Relaxed structures from a DFT study of an ordered monolayer of the sulfonic acid C4H10O3S (R-SO3H → RSO3* + ½ H2, R = butyl) on bare Al(111)

They can include metastable forms, forms that only their symmetry keeps from distorting, and reference structures, such as a clean host or a free molecule. Many lattices were held, and may come from another functional. Learned potentials proposed many of the starting structures, and made any amorphous part.

A slab (12 Al, 4 C, 9 H, 3 O and 1 S atoms), relaxed in rev-vdW-DF2 with the first 6 atoms held:
29
Lattice="-4.2304 -2.4424 0 0 -4.8848 0 0 0 36" pbc="T T F"
Al -2.82 -3.257 1
Al 0 -3.257 1
Al -1.41 -0.814 1
Al -1.41 -4.071 3.303
Al -2.82 -1.628 3.303
Al 0 -1.628 3.303
Al -2.789 -4.867 5.727
Al -1.447 -2.429 5.703
Al -0.009 -0.036 5.697
Al -0.002 -3.259 7.914
Al -2.84 -3.246 8.22
Al -1.412 -0.836 8.243
O -1.515 -5.541 10.217
O -2.734 -3.409 10.18
S -1.685 -4.213 10.893
O -0.439 -3.497 11.082
H -3.275 -5.158 12.309
C -2.37 -4.564 12.497
H -3.349 -2.651 12.664
H -1.613 -5.191 12.997
C -2.669 -3.28 13.266
H -1.737 -2.701 13.398
H -4.219 -4.168 14.482
C -3.294 -3.581 14.631
H -0.064 -4.101 14.878
H -2.615 -4.23 15.213
C -3.609 -2.32 15.432
H -2.694 -1.743 15.643
H -4.082 -2.566 16.396

A slab (12 Al, 4 C, 9 H, 3 O and 1 S atoms), relaxed in rev-vdW-DF2 with the first 6 atoms held:
29
Lattice="-4.2304 -2.4424 0 0 -4.8848 0 0 0 36" pbc="T T F"
Al -2.82 -3.257 1
Al 0 -3.257 1
Al -1.41 -0.814 1
Al -1.41 -4.071 3.303
Al -2.82 -1.628 3.303
Al 0 -1.628 3.303
Al -2.785 -4.876 5.701
Al -4.224 -2.481 5.698
Al -1.44 -2.426 5.729
Al -4.23 -5.707 7.916
Al -2.822 -3.284 8.222
Al -1.393 -0.809 8.247
O -2.728 -3.12 10.178
O -1.504 -0.992 10.223
S -2.569 -1.809 10.893
O -3.818 -5.98 11.072
H -0.971 -2.726 12.319
C -1.934 -2.228 12.502
H -3.136 -4.009 12.653
H -1.762 -1.257 12.998
C -2.915 -3.115 13.263
H -3.873 -2.578 13.393
H -1.402 -4.059 14.489
C -2.363 -3.529 14.629
H -3.566 -5.336 14.841
H -2.129 -2.628 15.224
C -3.332 -4.418 15.405
H -0.053 -1.452 15.592
H -2.916 -4.717 16.381

A slab (12 Al, 4 C, 9 H, 3 O and 1 S atoms), relaxed in rev-vdW-DF2 with the first 6 atoms held:
29
Lattice="-4.2304 -2.4424 0 0 -4.8848 0 0 0 36" pbc="T T F"
Al -2.82 -3.257 1
Al 0 -3.257 1
Al -1.41 -0.814 1
Al -1.41 -4.071 3.303
Al -2.82 -1.628 3.303
Al 0 -1.628 3.303
Al -2.785 -4.864 5.697
Al -4.228 -2.479 5.747
Al -1.435 -2.418 5.698
Al 0 -3.226 7.917
Al -2.801 -3.241 8.204
Al -1.427 -5.688 8.275
O -2.972 -3.166 10.135
O -1.188 -0.889 10.257
S -4.191 -2.792 10.933
O -0.057 -3.822 11.23
H -3.344 -4.546 12.216
C -3.942 -3.661 12.474
H -1.455 -2.423 12.651
H -3.336 -2.95 13.053
C -0.97 -1.621 13.226
H -1.679 -5.661 13.296
H -3.955 -5.236 14.545
C -0.586 -2.105 14.631
H -1.998 -3.746 14.872
H -0.231 -1.245 15.223
C -1.711 -2.813 15.38
H -2.61 -2.178 15.451
H -1.406 -3.071 16.406

A slab (28 Al, 8 C, 18 H, 6 O and 2 S atoms), relaxed in rev-vdW-DF2 with the first 14 atoms held:
62
Lattice="-9.8709 -2.4424 0 0 -4.8848 0 0 0 36" pbc="T T F"
Al -7.051 -5.699 1
Al -4.23 -5.699 1
Al -8.461 -3.257 1
Al -5.641 -3.257 1
Al -2.82 -3.257 1
Al 0 -3.257 1
Al -1.41 -0.814 1
Al -8.461 -6.513 3.303
Al -7.051 -4.071 3.303
Al -4.23 -4.071 3.303
Al -1.41 -4.071 3.303
Al -5.641 -1.628 3.303
Al -2.82 -1.628 3.303
Al 0 -1.628 3.303
Al -8.459 -4.923 5.617
Al -5.681 -4.868 5.646
Al -2.801 -4.915 5.586
Al -0.025 -4.868 5.644
Al -4.256 -2.479 5.591
Al -7.035 -2.433 5.62
Al -1.372 -2.421 5.608
Al -2.824 -3.277 7.835
Al -4.237 -5.775 7.853
Al -8.467 -3.289 7.868
Al -7.048 -5.776 8.177
Al -5.611 -3.319 8.233
Al -0.013 -3.244 8.163
Al -1.456 -0.819 8.234
O -6.928 -5.679 10.123
O -0.136 -3.349 10.097
O -5.654 -3.568 10.168
O -1.401 -0.578 10.17
S -1.029 -4.22 10.942
S -6.3 -4.641 11.012
H -4.39 -1.116 11.117
O -2.182 -3.526 11.472
H -9.019 -2.868 11.785
C -4.951 -5.424 11.876
O -7.236 -4.114 11.979
H -4.31 -4.589 12.207
C -9.846 -7.205 12.263
H -6.074 -2.221 12.646
H -9.44 -6.273 12.698
H -1.194 -1.588 12.76
C -5.444 -1.404 13.033
H -3.597 -2.528 13.161
C -0.732 -0.729 13.278
H -6.086 -5.682 13.694
H -1.559 -5.022 13.71
C -4.273 -1.975 13.836
H -8.848 -4.238 13.956
H -3.677 -1.141 14.25
C -9.686 -3.672 14.398
H -5.351 -3.717 14.586
H -1.041 -2.961 14.904
H -9.229 -2.807 14.916
C -4.745 -2.882 14.973
C -0.572 -2.097 15.404
H -3.894 -3.308 15.528
H -5.37 -2.326 15.691
H -1.377 -1.526 15.896
H -9.775 -4.925 16.19

A slab (28 Al, 8 C, 18 H, 6 O and 2 S atoms), relaxed in rev-vdW-DF2 with the first 14 atoms held:
62
Lattice="-9.8709 -2.4424 0 0 -4.8848 0 0 0 36" pbc="T T F"
Al -7.051 -5.699 1
Al -4.23 -5.699 1
Al -8.461 -3.257 1
Al -5.641 -3.257 1
Al -2.82 -3.257 1
Al 0 -3.257 1
Al -1.41 -0.814 1
Al -8.461 -6.513 3.303
Al -7.051 -4.071 3.303
Al -4.23 -4.071 3.303
Al -1.41 -4.071 3.303
Al -5.641 -1.628 3.303
Al -2.82 -1.628 3.303
Al 0 -1.628 3.303
Al -8.489 -4.918 5.572
Al -5.598 -4.862 5.633
Al -2.824 -4.923 5.636
Al -0.055 -4.863 5.632
Al -7.033 -2.472 5.569
Al -4.25 -2.425 5.636
Al -1.401 -2.425 5.638
Al -7.047 -5.775 7.818
Al -8.478 -3.32 7.818
Al -2.829 -3.248 7.896
Al -9.844 -5.711 8.163
Al -4.229 -5.725 8.242
Al -5.685 -3.279 8.179
Al -1.409 -0.831 8.262
O -9.769 -5.877 10.092
O -5.762 -3.495 10.109
O -4.363 -5.521 10.193
O -1.249 -0.609 10.208
S -5.39 -4.702 10.933
S -0.556 -4.429 11.016
H -8.599 -3.451 11.143
O -6.537 -5.474 11.36
H -3.711 -3.434 11.942
C -9.076 -2.777 11.878
O -1.433 -3.797 11.976
H -8.371 -6.843 12.102
C -4.553 -4.021 12.344
H -5.295 -3.336 12.791
H -0.389 -1.868 12.843
H -3.346 -0.86 12.817
C -9.557 -3.509 13.128
C -4.083 -5.095 13.321
H -7.799 -4.764 13.258
H -4.94 -5.727 13.618
H -0.243 -0.36 13.768
C -8.387 -4.105 13.918
H -2.612 -3.818 14.245
H -7.706 -3.289 14.231
C -3.45 -4.462 14.563
H -9.557 -5.687 14.854
C -8.864 -4.88 15.147
H -4.19 -3.8 15.052
H -2.217 -1.296 15.094
C -2.956 -5.509 15.56
H -8.021 -5.34 15.687
H -9.399 -4.225 15.853
H -3.787 -1.249 15.926
H -2.48 -5.037 16.434

A slab (28 Al, 8 C, 18 H, 6 O and 2 S atoms), relaxed in rev-vdW-DF2 with the first 14 atoms held:
62
Lattice="-9.8709 -2.4424 0 0 -4.8848 0 0 0 36" pbc="T T F"
Al -7.051 -5.699 1
Al -4.23 -5.699 1
Al -8.461 -3.257 1
Al -5.641 -3.257 1
Al -2.82 -3.257 1
Al 0 -3.257 1
Al -1.41 -0.814 1
Al -8.461 -6.513 3.303
Al -7.051 -4.071 3.303
Al -4.23 -4.071 3.303
Al -1.41 -4.071 3.303
Al -5.641 -1.628 3.303
Al -2.82 -1.628 3.303
Al 0 -1.628 3.303
Al -9.83 -7.303 5.609
Al -5.659 -4.865 5.592
Al -2.821 -4.869 5.578
Al -7.046 -2.473 5.632
Al -4.238 -2.477 5.603
Al -1.413 -2.469 5.595
Al -8.501 -4.859 5.657
Al -4.236 -5.723 7.815
Al -1.388 -0.819 7.83
Al -7.052 -5.701 7.904
Al -2.801 -3.289 8.076
Al -5.647 -3.26 8.217
Al 0 -3.265 8.199
Al -8.424 -3.234 8.202
O -2.92 -3.432 10.006
O -9.778 -5.496 10.199
O -8.596 -3.347 10.171
O -5.366 -3.232 10.194
S -4.131 -3.862 10.783
O -4.263 -5.298 10.936
S -9.674 -4.15 10.855
O -1.065 -1.018 11.006
H -6.975 -4.719 11.887
H -3.673 -2.07 12.178
H -7.822 -6.213 12.302
C -3.871 -3.133 12.38
C -9.034 -4.427 12.494
H -1.834 -3.849 12.454
C -7.701 -5.154 12.597
H -8.968 -3.405 12.91
H -4.829 -3.235 12.913
H -9.844 -4.952 13.024
C -2.723 -3.828 13.11
H -2.985 -4.883 13.299
H -5.134 -5.545 13.506
C -7.181 -5.029 14.035
H -2.064 -2.1 14.234
H -6.046 -1.987 14.244
C -5.878 -5.784 14.28
H -7.039 -3.956 14.262
C -2.395 -3.136 14.435
H -0.423 -4.061 14.612
H -7.955 -5.38 14.743
H -3.311 -3.049 15.049
C -1.325 -3.893 15.224
H -5.446 -5.547 15.266
H -1.695 -4.884 15.533
H -1.018 -3.347 16.129

A slab (16 Al, 4 C, 9 H, 3 O and 1 S atoms), relaxed in rev-vdW-DF2 with the first 8 atoms held:
33
Lattice="2.8203 4.8848 0 -2.8203 4.8848 0 0 0 36" pbc="T T F"
Al 0 1.628 1
Al -1.41 4.071 1
Al 1.41 4.071 1
Al 0 6.513 1
Al 0 3.257 3.303
Al -1.41 5.699 3.303
Al 1.41 5.699 3.303
Al 0 8.141 3.303
Al -1.414 2.455 5.65
Al 1.414 2.457 5.653
Al -0.004 4.859 5.697
Al 0 9.753 5.679
Al -0.005 1.657 7.93
Al 0.014 6.571 7.938
Al 1.424 4.087 8.317
Al -1.42 4.121 8.367
O 1.242 3.967 10.238
O -1.213 4.212 10.3
S 0.036 4.088 11.142
H 0.135 6.426 11.205
C 0.269 5.647 11.977
O -0.052 3.018 12.102
H 1.332 5.64 12.272
H -1.702 5.879 12.829
C -0.656 5.837 13.172
H -0.339 7.976 13.202
H -0.557 4.975 13.855
C -0.31 7.132 13.914
H 0.732 7.074 14.278
H 0.52 2.587 14.713
C -1.263 7.399 15.076
H 1.803 3.458 15.587
H -1.219 6.591 15.824

A slab (16 Al, 4 C, 9 H, 3 O and 1 S atoms), relaxed in rev-vdW-DF2 with the first 8 atoms held:
33
Lattice="-5.6405 0 0 0 -4.8848 0 0 0 36" pbc="T T F"
Al -2.82 -3.257 1
Al 0 -3.257 1
Al -4.23 -0.814 1
Al -1.41 -0.814 1
Al -4.23 -4.071 3.303
Al -1.41 -4.071 3.303
Al -2.82 -1.628 3.303
Al 0 -1.628 3.303
Al -4.243 -2.456 5.637
Al -2.8 -0.011 5.633
Al -0.031 -4.844 5.696
Al -1.374 -2.408 5.653
Al -2.799 -3.262 7.872
Al -4.244 -0.859 7.884
Al -5.606 -3.268 8.23
Al -1.445 -0.833 8.212
O -1.504 -0.576 10.137
O -5.58 -3.551 10.155
S -0.762 -4.482 11.017
H -4.551 -1.017 11.166
O -1.621 -3.767 11.927
C -5.244 -0.605 11.923
H -0.218 -1.434 12.316
H -3.949 -3.886 12.569
C -4.526 -4.711 13.019
H -2.86 -1.207 13.117
H -5.274 -4.269 13.701
C -3.578 -0.732 13.811
H -4.157 -1.557 14.269
H -2.236 -4.029 14.441
C -2.83 -4.839 14.892
H -2.146 -0.606 15.46
H -3.533 -4.385 15.61

A slab (16 Al, 4 C, 9 H, 3 O and 1 S atoms), relaxed in rev-vdW-DF2 with the first 8 atoms held:
33
Lattice="-5.6405 0 0 0 -4.8848 0 0 0 36" pbc="T T F"
Al -2.82 -3.257 1
Al 0 -3.257 1
Al -4.23 -0.814 1
Al -1.41 -0.814 1
Al -4.23 -4.071 3.303
Al -1.41 -4.071 3.303
Al -2.82 -1.628 3.303
Al 0 -1.628 3.303
Al -4.247 -2.452 5.632
Al -2.808 -0.011 5.64
Al -0.034 -4.852 5.663
Al -1.379 -2.407 5.695
Al -2.826 -3.288 7.898
Al -4.254 -0.825 7.893
Al -5.612 -3.272 8.211
Al -1.441 -0.806 8.197
O -0.046 -3.062 10.179
O -1.39 -1.004 10.157
S -1.138 -2.297 10.882
O -2.335 -3.071 11.124
H -5.129 -0.018 11.767
H -4.034 -1.392 11.972
C -4.903 -0.879 12.419
C -0.457 -1.826 12.459
H -0.226 -2.782 12.959
H -1.318 -1.373 12.98
H -3.636 -3.401 13.278
H -2.5 -4.715 13.521
C -4.584 -0.401 13.843
C -3.435 -4.281 13.906
H -5.494 -4.829 14.279
H -4.353 -1.274 14.481
H -3.256 -3.945 14.94
